Simulation summary

[ωB97X-D3(BJ)] gas-phase reaction Mo(N(CH3)2)4 + cyclo[OSiH2OSiH2] → Mo(OSiH2OSiH2N(CH3)2)(N(CH3)2)3, second reactant: a molecular model of a siloxane ring of two Si; surface modeled: silica: d(Mo-N) for the reacting bond of reactant 1 = 1.93 Å, first-reactant Mayer bond order for the Mo–N bond that undergoes reaction = 0.96, q_Hirshfeld(Mo) in the first reactant = 0.64 e, R_Si–O (reacting bond in reactant 2) = 1.68 Å, MBO(Si–O) for the reacting bond in the second reactant = 1.06, q_Hirshfeld(Si) at the reaction site in reactant 2 = 0.5 e
[B3LYP-D4/C-PCM] second intermediate in the aqueous cleavage of the Mo-N bond of MoO2(OH)-NHMoO2OH (a cluster model of the oxidised surface of a nitride of Mo) by H3PO4, 3 further explicit waters, etchant at 1 mol/L, a path on which the metal first binds the new group; at this point: with the bond whole and a new group other than water on the metal: length of the Mo–N bond to the leaving group = 2.192 Å